First-principles data

amorphous-phase InGaZnO4, O atom (bonded to 1 In, 1 Ga and 1 Zn; 2.96 Å from the defect) at an O vacancy holding one H (charge -1; as H on metal; the missing O was bonded to 1 In, 1 Ga and 1 Zn; nearest metals Zn at 2.0 Å, In at 2.1 Å, Ga at 2.2 Å, Ga at 2.6 Å and Ga at 2.9 Å) | HSE06 on r2SCAN geometries (remark: such values missed their lab check; a learned potential made the glass; it may ionize in a larger cell; metals trap two of the electrons, and in HSE06 such forms are almost never as stable as charge +1) | ¹⁷O NMR quadrupolar coupling parameter C_Q 5.69 MHz